{"formula": "hexagonal gallium mononitride", "case": "complex formed by a boron substitutional on gallium and a magnesium substitutional on gallium, charge 0, C1 symmetry, local vibrational mode: the 8th highest of 9, in a phonon gap", "xc": "r2SCAN", "remark": "its lab check passed, but had no case like this", "harmonic wavenumber [cm-1]": 427, "harmonic wavenumber (¹⁰B in place of ¹¹B at the defect's B) [cm-1]": 432, "harmonic wavenumber (¹⁵N in place of ¹⁴N at an N 1.55 Å from the defect's B) [cm-1]": 423}
{"formula": "hexagonal La2O3", "sg": "P-3m1", "case": "N on O's site next to Si on La's site, charge +3, spin 1/2, on the O site with 4 La at a mean 2.39 Å, about C1 symmetry, nucleus: Si with 3 O at 1.63 to 1.64 Å and 1 N at 1.82 Å, part of the defect, 1.82 Å from the atom with the most spin", "xc": "DD-PBE0 on HSE06 geometries", "net spin on the atom (in its Voronoi cell) [electrons]": 0.006}
{"formula": "elementary step CH3CH2I* → C2H5* + I* on EtCp-covered Mo(110) (2.3 EtCp nm⁻²)", "case": "surface cell area 1.75 nm²", "xc": "optB88-vdW//rev-vdW-DF2", "remark": "the same calculation in rev-vdW-DF2 missed its lab check on clean surfaces' barriers; the barrier may be too high, as the path starts above the reactants' lowest state; the barrier may be too low, as DFT didn't follow the whole path", "activation barrier from the adsorbed reactant [eV]": 0.39, "reverse activation barrier from the separately adsorbed products [eV]": 2.16}
{"formula": "the reaction Ru(chd)(CO)3* → Ru(chd)(CO)2* + CO* on Al-terminated RuAl(100) precovered with 14.9 Al per nm²", "case": "1.61 nm² cell, chd: 1,3-cyclohexadiene", "xc": "RPBE//rev-vdW-DF2", "remark": "the saddle has no imaginary mode on a rigid slab; the layer is metastable", "energy of the transition state relative to the gas-phase reactant [eV]": 1.27}